Calculated properties

When monoclinic TlGd2CuO4 in P2_1/m, no. 11 is calculated with r²SCAN+U+rVV10, the volume is 17.0 Å³/atom.

We ran DFT (r2SCAN) on monoclinic Pb2ZrO6 in P2_1/c, no. 14 and found that its volume is 13.7 Å³/atom.

When monoclinic Cd7Zn24AlPTe31 in Cm, no. 8 is calculated with HSEsol, the volume is 28.9 Å³/atom.

We ran DFT (r2SCAN) on rhombohedral HfZr2WC4 in R-3m, no. 166 and found that its volume is 12.1 Å³/atom.

When Sr3Al3TaSi2O14 in P321 is calculated with r²SCAN+rVV10, the volume is 12.6 Å³/atom.

When Cu2NS4 in C2/m is calculated with r²SCAN+rVV10, the volume is 17.2 Å³/atom.

When monoclinic CaCu2ZrO4 in P2/c, no. 13 is calculated with DFT (r2SCAN), the volume is 14.4 Å³/atom.

We ran r²SCAN+rVV10 on tetragonal K2Th3As3S2 in I4/mmm, no. 139 and found that its volume is 28.3 Å³/atom.

When Sc5Ir4Ga in P4/m is calculated with DFT (r2SCAN), the volume is 16.9 Å³/atom.

When Ba4Nb3F20 in Cc is calculated with DFT (r2SCAN), the volume is 16.3 Å³/atom.

We ran DFT (r2SCAN) on monoclinic Ca3Nb4O12Cl2 in C2/c, no. 15 and found that its volume is 13.8 Å³/atom.

We ran r²SCAN+U on Ba2Sr2Ni8V7MoO32 in P1 and found that its volume is 12.2 Å³/atom.

We ran DFT (r2SCAN) on rhombohedral UReB4 in R-3m, no. 166 and found that its volume is 9.9 Å³/atom.

We ran DFT (r2SCAN) on triclinic Hf2ON2 in P1, no. 1 and found that its volume is 12.7 Å³/atom.

When cubic ReIn7Ga24P32 in P-43m, no. 215 is calculated with r²SCANh, the volume is 21.3 Å³/atom.

When orthorhombic Mn5Ge in Cmmm, no. 65 is calculated with DFT (r2SCAN), the volume is 13.9 Å³/atom.